Calculated properties

Formula; Space group; Case; Functional; Surface energy γ̄ (mean of top and bottom surfaces) [J m⁻²]; Mean direction-averaged surface stress (tensile positive) [N/m]
Ba3Bi2TeO9(10-11); P-3c1, #165; TeO2 termination above Ba and, on the other side, Ba termination above 2 O; r2SCAN; 0.72; 0.7
HfNi5(111); F-43m, #216; Ni termination above Ni and Hf and, on the other side, 3 Ni termination above Hf; r2SCAN; 2.36; 1.2